DFT results

| crystal | space group | method | result |
|---|---|---|---|
| PuCl₄F | I4/m, no. 87 | r2SCAN+rVV10 | elastic constant (C16) -1.7 GPa |
| Ir₃Rh₂La₂B₄ | Fmmm, no. 69 | r2SCAN | elastic constant (C44) 94.9 GPa; elastic constant (C55) 105 GPa; elastic constant (C66) 96.3 GPa |
| InSiSe₃ | C2/m, no. 12 | r2SCAN+rVV10 | elastic constant (C44) 17.5 GPa; elastic constant (C55) 15.5 GPa; elastic constant (C66) 14.8 GPa; elastic constant (C15) 14.4 GPa; elastic constant (C25) 4.9 GPa; elastic constant (C35) -2.4 GPa |
| CuRh₃Ca₂As₄ | P-4m2, no. 115 | r2SCAN | elastic constant (C11) 145 GPa; elastic constant (C12) 84.4 GPa; elastic constant (C13) 105 GPa; elastic constant (C33) 154 GPa; elastic constant (C44) 30.0 GPa; elastic constant (C66) 15.5 GPa |
| InPt₂Y | P6₃/mmc, no. 194 | r2SCAN | elastic constant (C11) 195 GPa; elastic constant (C12) 133 GPa; elastic constant (C13) 96.8 GPa; elastic constant (C33) 180 GPa; elastic constant (C44) 46.7 GPa |
| Sc5AsS5 | C2/m | r2SCAN | elastic constant (C46) -0.9 GPa |
| VPd2Au2 | I4/mmm | r2SCAN | elastic constant (C11) 259 GPa; elastic constant (C12) 90.3 GPa; elastic constant (C13) 137 GPa; elastic constant (C33) 203 GPa; elastic constant (C44) 47.1 GPa; elastic constant (C66) 21.9 GPa |
| Ba7Ti(BO3)6 | R-3 | r2SCAN | elastic constant (C11) 99.3 GPa; elastic constant (C12) 36.8 GPa; elastic constant (C13) 55.2 GPa; elastic constant (C33) 136 GPa; elastic constant (C44) 29.6 GPa; elastic constant (C14) 0.2 GPa |